Calculated properties

Calculations on Mn_i in monoclinic BiSbTe3 (No. 10) (chemically ordered alloy) with r²SCAN+rVV10 yield a shortest Mn–Te bond length, q = +2 of 2.86 angstrom.